Q: What does HSE06-D3(BJ)//r2SCAN+rVV10 give for the reaction Si3H8(g) → Si3H7* + H* (dissociative adsorption) at two bonded surface atoms (bare Ge and bare Ge) on otherwise H-terminated Ge(110) (1.36 nm² supercell) (remark: not checked against measurements)?
A: The adsorption energy before reaction (negative if bound) is -0.75 eV and the reaction energy (from the separated reactants to the product) is -2.05 eV.

Task: estimate the rev-vdW-DF2//r2SCAN+rVV10 result for the etch step (*Si)2SnCl2 + Cl2(g) → (*Si)SnCl3 + *SiCl (Cl2 breaking the Sn-Si back bond; once the site has reacted with 1 Cl2; Sn in place of the reacting Si atom) on Si(100)-(2×1), with one Cl on each dimer atom (1.18 nm² cell) (remark: not checked against measurements; includes the strain of a crowded layer).
Answer: adsorption energy before reaction (negative if bound) -0.25 eV

Task: estimate the rev-vdW-DF2//r2SCAN+rVV10 result for the reaction Zn-O-H* + AlMe3 → Zn-O-AlMe2* + CH4 (next cycle's ligand exchange; following O-H* + ZnMe2 → O-ZnMe* + CH4 and then O-ZnMe* + H2O → O-Zn(OH)* + CH4; the grafted Zn is bonded to one O and one OH of the surface) on SiO2(101) (α-cristobalite, 4.9 single silanols/nm²) (cell area 1.63 nm²) (remark: not checked against measurements).
Answer: adsorption energy before reaction (negative if bound) -1.65 eV, reaction energy (from the separated reactants to the separated products) -2.01 eV and reaction energy (from the separated reactants to the adsorbed products, before desorption) -1.90 eV

Q: What does RPBE//r2SCAN+rVV10 give for the ligand transfer F* + BBr3 → Br* + BFBr2, which hands Br to a top Al atom (originally bonded to 2 O and 2 F) on F-terminated α-Al2O3(0001) (10.2 F/nm²) (1.37 nm² supercell) (remark: not checked against measurements; the starting site has a lower form)?
A: The adsorption energy before reaction (negative if bound) is 0.60 eV, the reaction energy (from the separated reactants to the separated products) is -0.35 eV, the reaction energy (from the separated reactants to the adsorbed products, before desorption) is 0.10 eV and the desorption energy of the gaseous product is -0.45 eV.

Task: estimate the HSE06-D3(BJ)//r2SCAN+rVV10 with a ωB97M-V cluster correction result for the reaction N-H* + Si3H8 → N-SiH2(SiH3)* + SiH4 (first ligand exchange) on β-phase Si3N4(0001) at coverages of 6.0 NH2 nm⁻² and 6.0 NH nm⁻² (cell area 1.50 nm²) (remark: not checked against measurements).
Answer: adsorption energy before reaction (negative if bound) -0.58 eV, reaction energy (from the separated reactants to the separated products) -0.85 eV, reaction energy (from the separated reactants to the adsorbed products, before desorption) -1.12 eV and desorption energy of the gaseous product 0.28 eV

Q: What does r2SCAN+rVV10 give for the etch step (*Si)SiCl3 + H(g) → *Si• + SiHCl3(g) (H• breaking the last Si-Si back bond; once the site has reacted with 2 Cl2) on Si0.5Ge0.5(100)-(2×1), with one Cl on each dimer atom (Si site with initial bonds d(Si–Cl) = 2.05, 2.06 and 2.06 Å, d(Si–Si) = 2.46 Å, A_cell = 1.22 nm²) (remark: not checked against measurements; includes the strain of a crowded layer; one random arrangement of the alloy)?
A: The adsorption energy before reaction (negative if bound) is -0.06 eV, the reaction energy (from the separated reactants to the separated products) is -3.24 eV, the reaction energy (from the separated reactants to the adsorbed products, before desorption) is -3.55 eV and the desorption energy of the gaseous product is 0.31 eV.

Task: estimate the ωB97M-V//r2SCAN+rVV10 result for the ligand transfer F* + Si(CH3)3(NMe2) → NMe2* + SiF(CH3)3, which hands NMe2 to a top Hf atom (originally bonded to 5 F and 3 O) on fluorinated m-HfO2(-111) with 18.3 F/nm² (1.31 nm² supercell) (remark: not checked against measurements; the starting site has a lower form; the surface is metastable, as it has a lower form).
Answer: adsorption energy before reaction (negative if bound) -0.70 eV, reaction energy (from the separated reactants to the separated products) 0.20 eV, reaction energy (from the separated reactants to the adsorbed products, before desorption) -0.21 eV, desorption energy of the gaseous product 0.42 eV and reaction energy (from the separated reactants to the separated products, in the surface's lowest form found) 0.01 eV

Q: What does r2SCAN+rVV10 give for the etch step NF3(g) → F (on 2 Zr) + NF2 (near the surface, with no covalent bond to it) (NF3 breaking its N-F bond) on bare (001) surface of monoclinic ZrO2 (1.07 nm² supercell) (remark: not checked against measurements; the surface is metastable, as it has a lower form)?
A: The adsorption energy before reaction (negative if bound) is -0.48 eV and the reaction energy (from the separated reactants to the product) is -1.15 eV.